[HSE06 hybrid DFT] Cd2BiBr (space group Pna2_1): computed band gap = 0.64 eV
[r2SCAN+rVV10] MgNi4As3 (space group Imm2): volume = 14.0 Å³/atom
[r2SCAN+D4] TeO2 (space group P21/m), (011) surface: surface energy = 0.27 J/m2
[r2SCAN meta-GGA] MnNi2 (space group I4_1/amd): bulk modulus = 174 GPa
[r2SCAN meta-GGA] Nb4In5Sn3 (space group Amm2): net magnetic moment = 0.00 μB/atom
[r2SCAN+rVV10] gallium monoselenide (space group Iba2), (310) slab: surface energy = 0.49 J/m2
[r2SCAN+rVV10] CoAlCrBSe6 (space group P1): formation energy = -0.53 eV/atom
[r2SCAN meta-GGA] Sr2V5O9 (space group P4/mmm): formation energy = -2.75 eV/atom
[r2SCAN meta-GGA] BaHf15O31 (space group P1): bulk modulus = 184 GPa
[r2SCAN meta-GGA] MnScZrS4 (space group Imma): largest atomic moment = 4.11 μB, magnetisation = 0.00 T, size of the spin polarisation at Fermi level = 0.00 %, lead of parallel spins over the best other order = -6 meV per magnetic atom
[r2SCAN meta-GGA] Sr2ZnO2(SeO4) (space group P1): net magnetic moment = 0.00 μB/atom
[r2SCAN+rVV10] CoMn2Br6 (space group Pnnm): volume = 24.9 Å³/atom
[r2SCAN+rVV10] PtIn2Te5 (space group P-3m1): computed band gap = 0.00 eV
[the RPA on two polymorphs] rhombohedral perovskite lanthanum aluminum oxide: correction by the RPA to the energy above the start = 0.0 meV per atom, energy above the start by the RPA = 0.0 meV per atom
[r2SCAN meta-GGA] Ti3MoMn6Al2 (space group P3m1) (remark: the magnetic order is undecided): net magnetic moment = 0.04 μB/atom
[r2SCAN meta-GGA] HfAgSn2 (space group P4/mmm): formation energy = -0.06 eV/atom